Calculated properties

ZnF₂(110) with one added ZnF₂ unit, added Zn atom (originally bonded to 5 F) carrying 2 acac (the surface has 2 F fewer), 1.65 nm² cell | r2SCAN+rVV10 | Bader charge of the Zn atom: 1.45 e | total Bader charge of the ligands: -1.26 e | outward displacement of the Zn atom: 0.27 Å | length of the Zn atom's shortest bond to the surface: 2.04 Å | number of the Zn atom's remaining bonds to the surface: 2
bare (10-10) surface of wurtzite ZnO, top Zn atom (originally bonded to 3 O) carrying 2 HCOO (the surface has 2 H on its O atoms), 1.34 nm² cell | r2SCAN+rVV10 (remark: a state may be metastable) | Bader charge of the Zn atom: 1.37 e | total Bader charge of the ligands: -1.45 e | outward displacement of the Zn atom: 0.59 Å | length of the Zn atom's shortest bond to the surface: 1.98 Å | number of the Zn atom's remaining bonds to the surface: 3
c-BN, Zn on B's site | r²SCAN (remark: this charge state isn't settled) | Bader charge of the Zn atom (defect charge +1): 1.22 e | Bader charge of the Zn atom (defect charge -1): 1.14 e
3C-SiC (F-43m), zinc replacing carbon (Zn_C) | r²SCAN (remark: this charge state isn't settled) | Bader charge of the Zn atom (defect charge +2): -0.46 e | Bader charge of the Zn atom (defect charge +1): -0.65 e | Bader charge of the Zn atom (defect charge 0): -0.82 e
cubic Y₂O₃ (Ia-3), zinc at an interstitial site (Znᵢ) | r²SCAN | Bader charge of the Zn atom (defect charge +2): 1.14 e | Bader charge of the Zn atom (defect charge 0): 0.14 e | Bader charge of the Zn atom (defect charge -1): -0.35 e
zinc-blende InAs (F-43m), zinc at an interstitial site (Znᵢ) | r2SCAN+rVV10 | Bader charge of the Zn atom (defect charge +2): 0.63 e
zinc-blende CdS (F-43m), Zn on Cd's site | r²SCAN | Bader charge of the Zn atom (defect charge 0): 0.98 e
orthorhombic Ta₃N₅, zinc replacing tantalum (Zn_Ta), on the 8f site with 6 N neighbours at a mean 2.09 Å | r²SCAN (remark: this charge state isn't settled) | Bader charge of the Zn atom (defect charge +1): 1.26 e | Bader charge of the Zn atom (defect charge 0): 1.26 e | Bader charge of the Zn atom (defect charge -3): 1.25 e
sinoite (Si₂ON₂), zinc replacing silicon (Zn_Si) | r²SCAN (remark: this charge state isn't settled) | Bader charge of the Zn atom (defect charge +2): 1.24 e | Bader charge of the Zn atom (defect charge -2): 1.24 e
delta-ZnCl₂ (100), top Zn atom (originally bonded to 4 Cl) carrying 2 OCH3 (the surface has 2 Cl fewer), 1.82 nm² cell | r2SCAN+rVV10 | Bader charge of the Zn atom: 1.29 e | total Bader charge of the ligands: -1.28 e | outward displacement of the Zn atom: -0.16 Å | length of the Zn atom's shortest bond to the surface: 2.25 Å | number of the Zn atom's remaining bonds to the surface: 2
tetragonal perovskite TiBaO₃, zinc replacing barium (Zn_Ba) | r²SCAN (remark: the perfect host is probably unstable at 0 K; this charge state isn't settled) | Bader charge of the Zn atom (defect charge +4): 1.42 e
α-Ga₂O₃, zinc replacing gallium (Zn_Ga) | r²SCAN | Bader charge of the Zn atom (defect charge +1): 1.52 e | Bader charge of the Zn atom (defect charge -1): 1.37 e
α-Si₃N₄, zinc replacing silicon (Zn_Si), on the 6c site with 4 N neighbours at a mean 1.73 Å | r²SCAN | Bader charge of the Zn atom (defect charge 0): 1.23 e | Bader charge of the Zn atom (defect charge -2): 1.19 e
InSb-I, zinc replacing indium (Zn_In) | r2SCAN+rVV10 | Bader charge of the Zn atom (defect charge -1): 0.36 e